First-principles data

According to r²SCAN, Mg(i) diffusion in hafnium boride HfB2 in P6/mmm, No. 191 (remark: not checked against measurements; may not be converged with the cell's size) has a solution energy at the highest saddle point, relative to bulk Mg of 13.91 eV.

According to PBEsol on r2SCAN geometries, Mg migration by the interstitial mechanism in TiB2 in P6/mmm (remark: not checked against measurements; may not be converged with the cell's size) has a solution energy at the highest saddle point, relative to bulk Mg of 12.39 eV.